Simulation summary

At the r²SCAN level, an O atom (bonded to 1 In, 1 Ga and 2 Zn at 1.94 to 2.15 Å) in amorphous phase of In-Ga-Zn-O with 2:1:2 cation stoichiometry (defect-free quenched configuration #7) (remark: such values missed their lab check; a learned potential made the glass) shows a C_Q (e²qQ/h) of ¹⁷O of 3.25 MHz and an EFG asymmetry parameter η of 0.46.

At the LAK on r2SCAN geometries level, an O atom (neighbours Ga at 1.84 Å (which has 4 O), Ga at 1.87 Å (4 O), Ga at 1.97 Å (5 O); 3.14 Å from the defect) at an O vacancy (charge +2; the missing O was bonded to 3 Ga; nearest metals Ga at 1.5 Å, Ga at 2.0 Å, Ga at 2.8 Å, Ga at 3.0 Å and Ga at 3.4 Å) in a-GaZnO (Ga:Zn = 5:1) (remark: such values missed their lab check; a learned potential made the glass) shows a C_Q (e²qQ/h) of ¹⁷O of 5.76 MHz and an EFG asymmetry parameter η of 0.12.

According to HSE06 on r2SCAN geometries, an O atom (bonded to 3 In and 1 Ga; 2.68 Å from the defect) at an O vacancy holding one H (charge +1; as H on metal; the missing O was bonded to 3 In and 1 Ga; nearest metals Ga at 2.0 Å, In at 2.1 Å, In at 2.2 Å, In at 2.4 Å and In at 3.6 Å) in a-InGaO (In:Ga = 3:1) (remark: such values missed their lab check; a learned potential made the glass) has a C_Q (e²qQ/h) of ¹⁷O of -2.03 MHz.

At the HSE06 on r2SCAN geometries level, an O atom (bonded to 2 In and 1 Zn at 1.94 to 2.08 Å) in amorphous In-Zn oxide (In:Zn = 5:1) (defect-free, quenched sample 3) (remark: such values missed their lab check; a learned potential made the glass) shows a C_Q (e²qQ/h) of ¹⁷O of 4.21 MHz.

At the LAK on r2SCAN geometries level, an O atom (bonded to 1 In and 3 Zn; 3.43 Å from the defect) at an O vacancy (charge +2; the missing O was bonded to 3 In and 1 Zn; nearest metals In at 2.3 Å, Zn at 2.4 Å, In at 2.7 Å, In at 2.8 Å and In at 3.0 Å) in a-InZnO (In:Zn = 2:1) (remark: such values missed their lab check; a learned potential made the glass; includes a lasting rearrangement of the glass) shows a C_Q (e²qQ/h) of ¹⁷O of 1.83 MHz.

According to HSE06 on r2SCAN geometries, an O atom (bonded to 2 In, 1 Ga and 1 Zn; to 2 In and 2 Ga without the defect; 2.30 Å from the defect) at an O vacancy holding one H (charge +1; as H on metal; the missing O was bonded to 1 In and 2 Zn; nearest metals Zn at 1.9 Å, In at 1.9 Å, Zn at 1.9 Å, Ga at 3.5 Å and Ga at 3.7 Å) in amorphous phase of In-Ga-Zn-O with 1:2:1 cation stoichiometry (remark: such values missed their lab check; a learned potential made the glass; includes a lasting rearrangement of the glass) has a C_Q (e²qQ/h) of ¹⁷O of 4.42 MHz.

According to r²SCAN, an O atom (bonded to 3 In and 1 Zn; 3.11 Å from the defect) at interstitial H (charge -1; as H on metal; nearest metals Zn at 1.7 Å, In at 1.9 Å, Zn at 2.2 Å, Zn at 3.3 Å and In at 3.5 Å) in amorphous phase of In-Ga-Zn-O with 5:1:6 cation stoichiometry (remark: such values missed their lab check; a learned potential made the glass; usually not the lowest form at this charge; the sign means little, as η is near 1) has a C_Q (e²qQ/h) of ¹⁷O of -1.63 MHz and an EFG asymmetry parameter η of 0.92.

At the HSE06 on r2SCAN geometries level, an O atom (bonded to 1 In, 1 Ga and 1 Zn; 3.55 Å from the defect) at an O vacancy holding one H (charge +1; as H on metal; the missing O was bonded to 1 In, 1 Ga and 2 Zn; nearest metals Ga at 1.8 Å, Zn at 2.2 Å, In at 2.5 Å, Zn at 2.9 Å and Ga at 3.2 Å) in amorphous phase of In-Ga-Zn-O with 1:1:2 cation stoichiometry (remark: such values missed their lab check; a learned potential made the glass) shows a C_Q (e²qQ/h) of ¹⁷O of 5.00 MHz.

According to HSE06 on r2SCAN geometries, an O atom (bonded to 2 In, 1 Ga and 1 Zn at 1.94 to 2.27 Å) in amorphous In-Ga-Zn oxide (In:Ga:Zn = 3:1:1) (defect-free, quenched sample 7) (remark: such values missed their lab check; a learned potential made the glass; the sign means little, as η is near 1) has a C_Q (e²qQ/h) of ¹⁷O of 2.12 MHz.

According to r²SCAN, an O atom (bonded to 4 Zn; 3.84 Å from the defect) at interstitial H (charge -1; as a hydroxyl; nearest metals Zn at 2.4 Å, Zn at 2.4 Å, Zn at 2.4 Å, Zn at 2.6 Å and Zn at 2.7 Å) in a-InZnO (In:Zn = 1:5) (remark: such values missed their lab check; a learned potential made the glass; metals trap two of the electrons, and in HSE06 such forms are almost never as stable as charge +1; includes a lasting rearrangement of the glass) has a C_Q (e²qQ/h) of ¹⁷O of 2.84 MHz and an EFG asymmetry parameter η of 0.63.

At the r²SCAN level, an O atom (bonded to 2 Ga and 2 Zn at 1.92 to 2.11 Å) in a-GaZnO (Ga:Zn = 1:1) (defect-free quenched configuration #6) (remark: such values missed their lab check; a learned potential made the glass) shows a C_Q (e²qQ/h) of ¹⁷O of 1.98 MHz and an EFG asymmetry parameter η of 0.33.

At the LAK on r2SCAN geometries level, an O atom (bonded to 2 In and 1 Ga; 3.80 Å from the defect) at an O vacancy (charge 0; the missing O was bonded to 2 In and 2 Ga; nearest metals In at 2.0 Å, Ga at 2.0 Å, Ga at 2.4 Å, In at 2.9 Å and In at 3.4 Å) in a-InGaO (In:Ga = 1:1) (remark: such values missed their lab check; a learned potential made the glass) shows a C_Q (e²qQ/h) of ¹⁷O of 5.19 MHz.

At the HSE06 on r2SCAN geometries level, an O atom (bonded to 1 In and 2 Ga; 2.78 Å from the defect) at interstitial H (charge -1; as H on metal; nearest metals Ga at 1.7 Å, Zn at 1.9 Å, Zn at 2.6 Å, Ga at 3.1 Å and Ga at 3.3 Å) in amorphous phase of In-Ga-Zn-O with 1:4:1 cation stoichiometry (remark: such values missed their lab check; a learned potential made the glass; usually not the lowest form at this charge) shows a C_Q (e²qQ/h) of ¹⁷O of 5.43 MHz.

At the HSE06 on r2SCAN geometries level, an O atom (bonded to 4 In; 3.71 Å from the defect) at interstitial H (charge +1; as a hydroxyl; nearest metals In at 2.7 Å, In at 2.7 Å, In at 2.9 Å, Zn at 3.1 Å and In at 3.1 Å) in amorphous phase of In-Ga-Zn-O with 10:1:1 cation stoichiometry (remark: such values missed their lab check; a learned potential made the glass) shows a C_Q (e²qQ/h) of ¹⁷O of -2.37 MHz.

According to r²SCAN, an O atom (bonded to 3 In and 1 Zn at 2.04 to 2.36 Å) in amorphous phase of In-Ga-Zn-O with 4:1:1 cation stoichiometry (defect-free quenched configuration #6) (remark: such values missed their lab check; a learned potential made the glass) has a C_Q (e²qQ/h) of ¹⁷O of 3.47 MHz and an EFG asymmetry parameter η of 0.84.

According to HSE06 on r2SCAN geometries, an O atom (bonded to 3 Ga at 1.83 to 1.93 Å) in amorphous In-Ga oxide (In:Ga = 1:2) (defect-free, quenched sample 5) (remark: such values missed their lab check; a learned potential made the glass) has a C_Q (e²qQ/h) of ¹⁷O of 6.51 MHz.

According to r²SCAN, an O atom (bonded to 3 In and 1 Ga at 1.92 to 2.29 Å) in a-InGaO (In:Ga = 2:1) (defect-free quenched configuration #5) (remark: such values missed their lab check; a learned potential made the glass) has a C_Q (e²qQ/h) of ¹⁷O of -2.98 MHz and an EFG asymmetry parameter η of 0.80.

According to HSE06 on r2SCAN geometries, an O atom (bonded to 1 Ga and 3 Zn at 1.87 to 2.06 Å) in a-GaZnO (Ga:Zn = 1:2) (defect-free quenched configuration #4) (remark: such values missed their lab check; a learned potential made the glass) has a C_Q (e²qQ/h) of ¹⁷O of -2.41 MHz.

At the HSE06 on r2SCAN geometries level, an O atom (bonded to 4 In at 2.14 to 2.39 Å) in a-InZnO (In:Zn = 1:1) (defect-free quenched configuration #7) (remark: such values missed their lab check; a learned potential made the glass) shows a C_Q (e²qQ/h) of ¹⁷O of 2.40 MHz.

At the r²SCAN level, an O atom (bonded to 2 In and 2 Zn; 3.31 Å from the defect) at an O vacancy holding two H (charge +2; as one H on metal and a hydroxyl; the missing O was bonded to 3 In and 1 Zn; nearest metals Zn at 1.7 Å, In at 2.0 Å, In at 2.6 Å, In at 3.0 Å and In at 3.6 Å) in a-InZnO (In:Zn = 1:3) (remark: such values missed their lab check; a learned potential made the glass; the sign means little, as η is near 1) shows a C_Q (e²qQ/h) of ¹⁷O of -2.43 MHz and an EFG asymmetry parameter η of 0.91.

At the r²SCAN level, an O atom (neighbours In at 2.10 Å (which has 6 O), In at 2.15 Å (6 O), In at 2.18 Å (5 O), In at 2.45 Å (6 O); 2.57 Å from the defect) at interstitial H (charge -1; as H on metal; nearest metals In at 1.9 Å, In at 2.0 Å, In at 2.8 Å, In at 3.3 Å and In at 3.6 Å) in In2O3 in the amorphous state (remark: such values missed their lab check; a learned potential made the glass; usually not the lowest form at this charge) shows a C_Q (e²qQ/h) of ¹⁷O of 3.23 MHz and an EFG asymmetry parameter η of 0.70.

According to HSE06 on r2SCAN geometries, an O atom (bonded to 2 In and 1 Zn at 1.93 to 2.10 Å) in a-InZnO (In:Zn = 1:2) (defect-free quenched configuration #4) (remark: such values missed their lab check; a learned potential made the glass) has a C_Q (e²qQ/h) of ¹⁷O of 3.28 MHz.

At the LAK on r2SCAN geometries level, an O atom (bonded to 4 Zn; 3.66 Å from the defect) at an O vacancy with one H 2.3 Å away (charge -1; as H on metal; the missing O was bonded to 1 Ga and 3 Zn; the metals nearest to the vacant site are Zn at 1.3 Å, Ga at 1.5 Å, Zn at 2.0 Å, Zn at 2.4 Å and Zn at 3.5 Å) in a-GaZnO (Ga:Zn = 1:5) (remark: such values missed their lab check; a learned potential made the glass; metals trap two of the electrons, and in HSE06 such forms are almost never as stable as charge +1) shows a C_Q (e²qQ/h) of ¹⁷O of 2.40 MHz.

At the LAK on r2SCAN geometries level, an O atom (bonded to 3 Ga; 2.56 Å from the defect) at an O vacancy holding one H (charge -1; as H on metal; the missing O was bonded to 3 Ga; nearest metals Ga at 1.8 Å, Ga at 1.8 Å, Ga at 2.0 Å, Ga at 3.3 Å and Ga at 3.6 Å) in a-InGaO (In:Ga = 1:5) (remark: such values missed their lab check; a learned potential made the glass; metals trap two of the electrons, and in HSE06 such forms are almost never as stable as charge +1) shows a C_Q (e²qQ/h) of ¹⁷O of 5.48 MHz.

According to LAK on r2SCAN geometries, an O atom (bonded to 2 Ga and 1 Zn; 3.20 Å from the defect) at an O vacancy (charge +2; the missing O was bonded to 2 Ga and 1 Zn; nearest metals Zn at 2.6 Å, Zn at 3.0 Å, Ga at 3.1 Å, Ga at 3.2 Å and Ga at 3.6 Å) in amorphous Ga-Zn oxide (Ga:Zn = 2:1) (remark: such values missed their lab check; a learned potential made the glass) has a C_Q (e²qQ/h) of ¹⁷O of 5.23 MHz.

At the LAK on r2SCAN geometries level, an O atom (bonded to 1 Ga and 2 Zn; 2.89 Å from the defect) (the higher in coupling of 2 such) at interstitial H (charge -1; as H on metal; nearest metals Zn at 1.6 Å, Ga at 2.2 Å, Ga at 2.6 Å, Ga at 3.0 Å and Zn at 3.1 Å) in amorphous phase of In-Ga-Zn-O with 1:1:4 cation stoichiometry (remark: such values missed their lab check; a learned potential made the glass; usually not the lowest form at this charge; includes a lasting rearrangement of the glass) shows a C_Q (e²qQ/h) of ¹⁷O of 4.49 MHz.

According to r²SCAN, an O atom (bonded to 1 In, 1 Ga and 2 Zn; 2.83 Å from the defect) at an O vacancy with one H 3.6 Å away (charge -1; as H on metal; the missing O was bonded to 3 In and 1 Ga; the metals nearest to the vacant site are Zn at 1.5 Å, Ga at 1.6 Å, In at 2.5 Å, Zn at 2.8 Å and Zn at 3.5 Å) in amorphous phase of In-Ga-Zn-O with 3:1:2 cation stoichiometry (remark: such values missed their lab check; a learned potential made the glass; it may ionize in a larger cell; metals trap two of the electrons, and in HSE06 such forms are almost never as stable as charge +1) has a C_Q (e²qQ/h) of ¹⁷O of -2.19 MHz and an EFG asymmetry parameter η of 0.62.

According to HSE06 on r2SCAN geometries, an O atom (bonded to 1 In, 1 Ga and 2 Zn; 2.57 Å from the defect) at an O vacancy holding one H (charge -1; as H on metal; the missing O was bonded to 3 In and 1 Zn; nearest metals Zn at 2.1 Å, In at 2.3 Å, In at 2.5 Å, In at 2.5 Å and In at 2.8 Å) in amorphous InGaZnO4 of low density (5.53 g/cm³) (remark: such values missed their lab check; a learned potential made the glass; it may ionize in a larger cell; metals trap two of the electrons, and in HSE06 such forms are almost never as stable as charge +1) has a C_Q (e²qQ/h) of ¹⁷O of -2.32 MHz.

According to r²SCAN, an O atom (bonded to 4 Ga; 3.70 Å from the defect) at an O vacancy (charge +2; the missing O was bonded to 3 Ga; nearest metals Ga at 1.9 Å, Ga at 2.4 Å, Ga at 2.7 Å, Ga at 3.0 Å and Ga at 3.2 Å) in Ga2O3 in the amorphous state (remark: such values missed their lab check; a learned potential made the glass) has a C_Q (e²qQ/h) of ¹⁷O of -2.59 MHz and an EFG asymmetry parameter η of 0.65.

According to LAK on r2SCAN geometries, an O atom (bonded to 2 Ga and 1 Zn; 2.39 Å from the defect) at interstitial H (charge +1; as a hydroxyl; nearest metals In at 2.7 Å, In at 2.8 Å, Zn at 2.8 Å, Zn at 2.8 Å and Ga at 3.1 Å) in amorphous phase of In-Ga-Zn-O with 2:1:3 cation stoichiometry (remark: such values missed their lab check; a learned potential made the glass; includes a lasting rearrangement of the glass) has a C_Q (e²qQ/h) of ¹⁷O of 5.33 MHz.

At the r²SCAN level, an O atom (bonded to 1 In, 1 Ga and 1 Zn at 1.82 to 2.03 Å) in amorphous In-Ga-Zn oxide (In:Ga:Zn = 3:2:1) (defect-free, quenched sample 8) (remark: such values missed their lab check; a learned potential made the glass) shows a C_Q (e²qQ/h) of ¹⁷O of 4.20 MHz and an EFG asymmetry parameter η of 0.29.

According to HSE06 on r2SCAN geometries, an O atom (bonded to 1 In and 2 Ga; 2.79 Å from the defect) at interstitial H (charge +1; as a hydroxyl; nearest metals Ga at 2.5 Å, In at 2.6 Å, In at 2.8 Å, In at 2.8 Å and In at 3.1 Å) in amorphous In-Ga-Zn oxide (In:Ga:Zn = 2:3:1) (remark: such values missed their lab check; a learned potential made the glass) has a C_Q (e²qQ/h) of ¹⁷O of 5.19 MHz.